Computed values

Crystal; Symmetry; System; Theory; Remark; Result
quartz (SiO2); P3221, trigonal; pair made of O-site S and Si-site Zr, M_tot = 1 μ_B at q = -1, M_tot = 0 μ_B at q = -2; HSE; it has rearranged away from the named sites; "ΔQ (-1/-2) 9.78 amu^½ Å; ΔR_max between charge states -1 and -2 0.87 Å"
bare β-Ga2O3(010); -; "C atom (in C6H16NSi; bonded to H, N and 2 C; C-N 1.52 Å, C-C 1.53 Å) of reacted SiH3(NiPr2) (split into C6H16NSi (on Ga and O) and H (on Ga)), coverage 0.73 per nm²"; PBEsol ΔSCF on r²SCAN+rVV10 geometries; "its lab check passed, but had no case like this; the surface is metastable, as it has a lower form; other products may be lower"; C 1s BE (vs. E_vac of the adsorbate-free surface, one-point calibration to experiment) 291.74 eV
Fe monomer on Cu(110); -; -; RPBE; "the same calculation in r2SCAN+rVV10 missed its lab check on metal adatoms; the adatom is metastable, as it's lower once it enters or rearranges the surface"; adsorption energy relative to the free atom (negative = bound) -2.952 eV
Ni(dmap)2 adsorbed on Al/Ni-terminated NiAl(110) precovered with 1.8 dmap per nm²; -; 1.64 nm² cell, dmap: 1-dimethylamino-2-propoxide; r²SCAN+rVV10//rev-vdW-DF2; "the same calculation in rev-vdW-DF2 missed its lab check on clean surfaces; the search may have missed a lower arrangement of the layer; the clean surface was searched harder than the layer; it binds differently on the clean surface"; adsorption energy difference from the bare surface (positive if weaker) 1.64 eV
vacant O site near the boundary between non-crystalline Hf0.5Zr0.5O2 and non-crystalline SiO2; -; 0.3 Å from interface 1 on the amorphous Hf0.5Zr0.5O2 side; r²SCAN; "one site in one model; shallow levels aren't counted; a lower structure may be missing"; "preferred charge state for a Fermi level at the valence band top of amorphous Hf0.5Zr0.5O2 2 e; stable charge state at the CBM of amorphous Hf0.5Zr0.5O2 0.00 e"
amorphous indium gallium zinc oxide with an atomic ratio of In:Ga:Zn = 3:1:1; -; "O atom (bonded to 3 In; 3.62 Å from the defect) at interstitial H (charge +1; as a hydroxyl; nearest metals In at 2.4 Å, Zn at 2.5 Å, Zn at 2.6 Å, In at 2.6 Å and In at 2.6 Å)"; r²SCAN; "such values missed their lab check; a learned potential made the glass"; "¹⁷O quadrupole coupling constant (C_Q) 3.56 MHz; electric field gradient asymmetry parameter 0.84"
amorphous indium gallium zinc oxide with an atomic ratio of In:Ga:Zn = 1:1:4; -; "O atom (neighbours Ga at 1.85 Å (which has 4 O), Ga at 1.86 Å (3 O), Zn at 1.99 Å (5 O); 2.97 Å from the defect) at an O vacancy holding one H (charge 0; as H on metal; the missing O was bonded to 1 Ga and 2 Zn; nearest metals Zn at 1.7 Å, Ga at 1.8 Å, Zn at 2.1 Å, Zn at 3.1 Å and Zn at 3.2 Å)"; r²SCAN; "not checked against measurements; a learned potential made the glass; it may ionize in a larger cell; this form is never the stable one in HSE06"; "one-third of the trace of the ¹⁷O hyperfine tensor -56.3 MHz; principal ¹⁷O hyperfine coupling constant of smallest magnitude -48.2 MHz; principal ¹⁷O hyperfine coupling constant of intermediate magnitude -48.3 MHz; ¹⁷O HFC tensor principal value of greatest magnitude -72.4 MHz"
H_i defect in amorphous In-Al oxide, cation ratio In:Al = 2:1; -; charge state +1, H forms a hydroxyl on an O with one Al (1.99 Å) and two In neighbours (2.22, 2.35 Å), nearest other O 1.52 Å from H; r²SCAN; "a learned potential made the glass; this method's wavenumbers just missed their lab check"; "harmonic O-H stretching frequency 2703 cm^-1; length of the O–H bond 1.015 Å; Bader charge of H 0.61 e"